{"compound": "niobium", "space_group": "Im-3m", "system": "vacancy-assisted Ag migration, Nb-site substitutional–vacancy pair, vacancy also on the Nb site", "method": "r²SCAN", "Bader charge on Ag in the most stable configuration [e]": -1.19, "magnetic moment of Ag in the lowest-energy state [μB]": 0, "relaxation volume in the lowest-energy state [Å^3]": -8.9, "d_min(Ag-Nb) in the lowest-energy configuration [angstrom]": 2.89}
{"compound": "single Ag atom inserted into an organosilicate glass network (SiCOH) with a 2:3 ratio of methyl groups to Si atoms", "system": "charge: 0, configurational average over supercells", "method": "r²SCAN", "remark": "the glass is a bond-switching model", "Bader charge of Ag at the start of migration [e]": 0.08, "M_tot (initial state of migration) [μB]": 1, "d_min(Ag–X), X = any atom, migration initial state [angstrom]": 2.80, "E_strain(IS) of the amorphous host, migration [eV]": 0.01}
{"compound": "NbB2", "space_group": "P6/mmm", "system": "Ag migration by the vacancy mechanism, on Nb's site, paired with a vacancy of Nb", "method": "r²SCAN", "Bader charge on Ag at the saddle point [e]": 0.10, "m_Ag at the TS [μB]": 0.03, "saddle-point relaxation volume [Å^3]": 5.4, "minimum Ag-B distance at the transition state [angstrom]": 2.23, "minimum Ag-Nb distance at the transition state [angstrom]": 2.65}
{"compound": "Ni2Si", "space_group": "Pnma", "system": "Ag migration by the vacancy mechanism, on Ni's site, paired with a vacancy of Ni, axes b < a < c", "method": "r²SCAN", "Bader charge on Ag at the saddle point [e]": -0.29, "m_Ag at the TS [μB]": 0, "saddle-point relaxation volume [Å^3]": 6.7, "minimum Ag-Si distance at the transition state [angstrom]": 2.44, "minimum Ag-Ni distance at the transition state [angstrom]": 2.59}